Simulation summary

- otherwise hydrogen-terminated Si(110) surface, band of the bend of SiH bonded to three Si (4 modes per cell) at the reacting site before the step Cl* + H* → HCl(g) (at two bonded surface atoms (Si-Cl and Ge-H)), 1.3 nm² cell: r2SCAN+rVV10 (remark: not checked against measurements; this method's intensities are noisy on Si and Ge, and weak ones by twofold or more) integrated IR absorption intensity per cell, polarised along the surface normal 2.2 km/mol
- α-cristobalite SiO2(101) surface with 4.9 single silanol groups per nm², band of the bend of CH bonded to two C (mixed with the C-C stretch of CH bonded to two C; the 3rd highest in wavenumber of 7 such; one mode per cell) at the reacting site after the step O-H* + SiPh(OMe)3 → O-SiPh(OMe)2* + MeOH, 1.6 nm² cell: rev-vdW-DF2 (remark: not checked against measurements; the product may have lower forms) integrated IR absorption intensity per cell, polarised along the surface normal 130 km/mol